Simulation summary

Compound & Space group & System & Functional & Remark & Result \\
\hline
inverse Heusler CoFe$_{2}$Si & - & -0.75% (001) biaxial strain & PBEsol & - & calculated energy band gap 0.00 eV \\
ordered Mg$_{0.4}$Cd$_{0.6}$Se & I$\bar{4}$m2, #119 & - & HSE06 & - & calculated minimum direct band gap 2.250 eV \\
SnInSb & P6$_{3}$mc, #186 & - & PBEsol & - & volume per atom 28.9 Å3/atom \\
SnTaS$_{2}$Se$_{2}$ & P3m1, #156 & - & HSE06+D3(BJ) & without LO-TO splitting & ω$_{max}$(Γ) 381 1/cm \\
ordered Mg$_{0.75}$Zn$_{0.25}$Se & Amm2, #38 & - & r2SCAN & - & theoretical density 3.714 g cm⁻³; avg. NN distance r$_{NN}$ 2.515 Å; cell parameter a 4.151 Å; b lattice parameter 8.314 Å; unit-cell edge length c 11.77 Å; ⟨d⟩ from the Mg site to its 4 NNs 2.563 Å \\
Ru$_{3}$As$_{2}$ & P$\bar{3}$m1, #164 & at the lattice parameters of Ru$_{3}$P$_{2}$ & HSE06 & without LO-TO splitting & ω$_{max}$(Γ) 375 1/cm \\
NiCoNbSi$_{2}$ & F222, #22 & - & rMS-RPBEl & - & total magnetic moment per atom 0.16 μB per atom \\
AlPSiS & P3m1 & - & rev-vdW-DF2 & - & volume per atom 21.3 Å3/atom \\
Sc$_{2}$Lu$_{2}$N$_{2}$O$_{3}$ & Cm, #8 & - & r2SCAN+D3(BJ)-ATM & - & mean electronic dielectric constant ε$_{∞}$ 5.221; long-wavelength refractive index n$_{∞}$ averaged over polarisation directions 2.285 \\
Pb$_{5}$CdS$_{2}$Se$_{4}$ & P1, #1 & - & HSE06 & - & calculated energy band gap 0.99 eV \\
SrMg5Te6 & C2/m & - & HSE06 & - & lowest q = 0 optical phonon frequency ν$_{opt}$ (minus sign if imaginary) 50.44 1/cm \\
nickel metasilicate & R$\bar{3}$, #148 & -2.25% [0001] uniaxial strain, lateral dimensions fixed & MACE-MPA-0 (machine-learned potential) & without LO-TO splitting & ω$_{max}$(Γ) 793 1/cm \\
Ca$_{2}$AsPS$_{6}$ & R3, #146 & - & r2SCAN+D3(BJ) & - & volume per atom 24.2 Å3/atom \\
LiBrF$_{2}$ & R$\bar{3}$m, #166 & - & r2SCAN & - & formation energy per atom -1.81 eV atom⁻¹ \\
Hg$_{3}$Cd$_{3}$Se$_{2}$Te$_{4}$ & Cm, #8 & under uniaxial strain of +1.2% in the [010] direction & Stillinger-Weber (force field) & - & strain energy per atom 0.768 meV per atom; uniaxial tensile stress (negative in compression) 0.629 GPa \\
Ga$_{3}$GdO$_{6}$ & C2/m, #12 & - & HSE06 & - & electron effective mass 0.33 m_e \\